Calculated properties

| Crystal | Symmetry | Method | Shear modulus (Hill average) [GPa] | Young's modulus (Hill average) [GPa] | Elastic constant C11 [GPa] | Elastic constant C12 [GPa] | Elastic constant C13 [GPa] | Elastic constant C33 [GPa] |
|---|---|---|---|---|---|---|---|---|
| KLi4NBr2 | R-3m | MACE-MPA-0 (machine-learned potential) | 19.69 | 48.91 | 52.79 | 24.23 | 14.94 | 70.72 |